Task: estimate the a model fitted to full electron-phonon transport (PBEsol, on bands fitted to HSE06's) result for chalcopyrite copper gallium sulfide (carriers: electrons).
Answer: optimized power factor S²σ for electron doping (directional mean, model calibrated on full matrix elements) 8.9 μW/(cm K²)

Task: estimate the a model fitted to full electron-phonon transport (PBEsol, on bands fitted to HSE06's, with spin-orbit coupling) result for NaTaSe2 (space group P63/mmc, no. 194) (carriers: electrons).
Answer: optimized power factor S²σ for electron doping (directional mean, model calibrated on full matrix elements) 41 μW/(cm K²)

Q: What does a model fitted to full electron-phonon transport (PBEsol, on bands fitted to HSE06's) give for NaLi2Sb (space group Fm-3m, no. 225) (carriers: electrons)?
A: The optimized power factor S²σ for electron doping (directional mean, model calibrated on full matrix elements) is 12 μW/(cm K²).